Simulation summary

| crystal | case | method | remark | thermodynamic threshold (T = 0 K) [eV] |
|---|---|---|---|---|
| gas-phase dissociative electron attachment e⁻ + WO2(OtBu)2 → WO(OtBu)2 + O⁻ | - | B2GP-PLYP-D3(BJ)//ωB97X-D3(BJ) | not checked against measurements | 5.74 |
| gas-phase dissociative ionization e⁻ + CoF(iPr-amd) → CoF⁺ + iPr-amd + 2 e⁻ | iPr-amd: N,N'-diisopropylacetamidinato | ωB97M-V//ωB97X-D3(BJ) | not checked against measurements | 12.74 |
| electron-attachment-induced dissociation of gaseous WOCl4·THF into WOCl3·THF and a free Cl⁻ ion | thf: tetrahydrofuran | PBE0-D3(BJ)//ωB97X-D3(BJ) | not checked against measurements | -0.92 |
| gas-phase dissociative ionization e⁻ + Co(CO)(NO)(thf) → Co(NO)(thf)⁺ + CO + 2 e⁻ | thf: tetrahydrofuran | PBE0-D3(BJ)//ωB97X-D3(BJ) | not checked against measurements; a ground state's spin is unsure | 7.35 |